Simulation summary

Formula, Case, Functional, Remark, Result
"Ru(0001), with a quarter layer of O in hcp hollows (2×2)", "I atom (bonded to Hf, and to 3 Ru of the surface; one of 2 alike) of intact adsorbed HfI4, coverage 0.99 per nm²", RPBE ΔSCF on r2SCAN+rVV10 geometries, "not checked against measurements; partly dissociated, with a bond stretched by over 18%; a bond of the surface opens", I 3d5/2 XPS chemical shift referenced to I bonded to Hf in the free HfI4 molecule after addition of the adsorbate-free surface's work function -1.13 eV
amorphous Si3N4 with 4.3 NH2 and 4.3 NH per nm², "I atom (bonded to Hf; one of 4 alike) of intact adsorbed HfI4, coverage 0.86 per nm²", r2SCAN ΔSCF on r2SCAN+rVV10 geometries, "not checked against measurements; one small patch, and a learned potential made the glass; the surface is metastable, as it has a lower form; at best metastable, as a reacted form is lower", "I 3d5/2 CLS vs. Hf-bonded I in gas-phase HfI4 -3.34 eV; initial-state term of ΔEB(I 3d5/2) relative to I attached to Hf in HfI4 gas -2.27 eV; I 3d5/2 core-level shift minus its initial-state part, relative to I bonded to Hf in gas-phase HfI4 -1.07 eV"